Compound & Space group & Method & Result \\
\hline
BaYAuTeSe$_{2}$ & Cmcm & r2SCAN+rVV10 & mean energy of the filled tellurium 5s states measured from the valence band edge -11.33 eV; 5p-projected electron count per Te site in the occupied bands 4.8; mean energy of the filled tellurium 5p states measured from the valence band edge -2.76 eV; 4p-projected electron count per Se site in the occupied bands 4.9; mean energy of the filled selenium 4p states measured from the valence band edge -2.77 eV \\
RbMg$_{2}$TlBi$_{2}$ & P4mm & r2SCAN+rVV10 & unsigned quadrupole coupling constant (QCC) of Mg 2.17 MHz; highest nuclear quadrupole resonance frequency of magnesium 0.648 MHz; V$_{zz}$(Tl) 11.1 ×10²¹ V/m²; Tl quadrupolar asymmetry parameter η$_{Q}$ 0.00 \\
Ta5S8 & P312 & r2SCAN+rVV10 & average Ta Bader charge 1.66 e; average S Bader charge -1.04 e \\
Sc2Pt9Zn & P4/mmm & DFT-r2SCAN & Sc 3d contribution to N(E$_{F}$) in states per eV per Sc atom 0.24; Pt 5d contribution to N(E$_{F}$) in states per eV per Pt atom 0.80; Zn 3d contribution to N(E$_{F}$) in states per eV per Zn atom 0.013 \\
InGaGeF$_{6}$ & P3m1 & DFT-HSE06 & calculated smallest direct gap 4.31 eV; calculated SOC-corrected band gap 4.22 eV \\
Rb$_{2}$CaPuO$_{6}$ & Fm$\bar{3}$m & r2SCAN shifted to the HSE06 gap with spin–orbit coupling & refractive index in the long-wavelength limit 2.06; optical permittivity ε$_{opt}$ 4.23; index of refraction n for 589 nm light 2.31; direct absorption onset at α = 1 μm⁻¹ 2.15 eV; calculated onset energy in excess of the band gap E$_{g}$ 0.01 eV; direct absorption onset at α = 10 μm⁻¹ 3.61 eV \\
3R graphite (C) & - & r2SCAN+rVV10 & volume-specific absorption cross-section σ$_{abs}$/V of a small sphere in H₂O (400–700 nm) 10 μm²/μm³; volume-specific absorption cross-section σ$_{abs}$/V of a small sphere in H₂O (700–1350 nm) 5.8 μm²/μm³ \\
KMoSbO6 & Ima2 & r2SCAN with spin–orbit coupling & SOC-induced valence-band spin splitting 0.00 meV; conduction-band spin splitting Δ$_{c}$ 23 meV; SOC-induced spin-splitting parameter α (conduction band) 0.14 eV Å \\